HSE06 run on NaBS2O8 (P2/c), Ca_Na center finished: charge-state transition level (1+/1−) referenced to the VBM = 4.99 eV, charge-state transition level (1+/1−) under the CBM = 3.25 eV
HSE06 run on ScInSe2 (R3m), Zr_Sc center finished: charge-state transition level (1+/0) referenced to the VBM = 0.40 eV, charge-state transition level (1+/0) under the CBM = 0.00 eV
r2SCAN with HSE06 band edges run on Cs3LiTi7O16 (P1), N on O's site, site 1a at 0.45 0.33 0.58 (remark: further charges may be stable) finished: charge-state transition level (3+/2+) referenced to the VBM = 1.49 eV, charge-state transition level (3+/2+) under the CBM = 3.07 eV, charge-state transition level (2+/1−) referenced to the VBM = 1.64 eV, charge-state transition level (2+/1−) under the CBM = 2.92 eV
HSE06 run on low-BaSi2O5, Ba_i center (remark: further charges may be stable) finished: charge-state transition level (2+/1+) referenced to the VBM = 5.83 eV, charge-state transition level (2+/1+) under the CBM = 0.78 eV
r2SCAN with HSE06 band edges run on NaPbB5O9 (P21/c), Bi_Pb center (remark: further charges may be stable) finished: charge-state transition level (1+/0) referenced to the VBM = 3.97 eV, charge-state transition level (1+/0) under the CBM = 1.98 eV, charge-state transition level (0/1−) referenced to the VBM = 4.79 eV, charge-state transition level (0/1−) under the CBM = 1.16 eV
HSE06 run on monoclinic SiAs (C2/m), S_As center, Wyck. 4i, x/a = 0.04, y/b = 0, z/c = 0.32 finished: charge-state transition level (1+/1−) referenced to the VBM = 1.15 eV, charge-state transition level (1+/1−) under the CBM = 0.38 eV
r2SCAN with HSE06 band edges run on Cu2HgSiTeS3 (Cm), La on Hg's site (remark: further charges may be stable) finished: charge-state transition level (1+/1−) referenced to the VBM = 1.10 eV, charge-state transition level (1+/1−) under the CBM = 0.11 eV
r2SCAN with HSE06 band edges run on Ag2HgSiS4 (Pmn21), Li_Hg center finished: charge-state transition level (0/1−) referenced to the VBM = 0.07 eV, charge-state transition level (0/1−) under the CBM = 1.58 eV
r2SCAN with HSE06 band edges run on ordered CuGa0.5Al0.5Se2 (I-42m), V_Se center finished: charge-state transition level (2+/0) referenced to the VBM = 0.24 eV, charge-state transition level (2+/0) under the CBM = 1.13 eV
r2SCAN+rVV10 with HSE06 band edges run on olivine-type Ca2SiSe4, Se_Si center (remark: further charges may be stable) finished: charge-state transition level (2+/0) referenced to the VBM = 0.71 eV, charge-state transition level (2+/0) under the CBM = 2.75 eV, charge-state transition level (0/1−) referenced to the VBM = 2.03 eV, charge-state transition level (0/1−) under the CBM = 1.42 eV, charge-state transition level (1−/2−) referenced to the VBM = 2.19 eV, charge-state transition level (1−/2−) under the CBM = 1.27 eV
HSE06 run on La3AgSiS7 (P63), Si vacancy finished: charge-state transition level (2−/4−) referenced to the VBM = 2.14 eV, charge-state transition level (2−/4−) under the CBM = 0.66 eV
r2SCAN with HSE06 band edges run on half-Heusler ScPdSb, N_Sb center (remark: further charges may be stable) finished: charge-state transition level (1−/2−) referenced to the VBM = 0.22 eV, charge-state transition level (1−/2−) under the CBM = 0.25 eV